Calculated properties

compound, case, functional, remark, E − E_Pca2_1 [meV per formula unit]
"non-polar orthorhombic (Pbcn) HfO2 with Al on 3.12% of the cation sites, Gd on 3.12% of the cation sites and compensating vacancies on 1.56% of the O sites", "stress-free, one quasi-random Hf30AlGdO63 cell", r2SCAN+rVV10, not checked against measurements, 60.5
nonpolar orthorhombic Pbcn polymorph of HfO2 at an Cd cation fraction of 6.25% and a compensating O-vacancy site fraction of 3.12%, "zero external stress, random alloy modelled by one Hf30Cd2O62 SQS", HSE06 on r2SCAN+rVV10 geometries, not checked against measurements, 48.3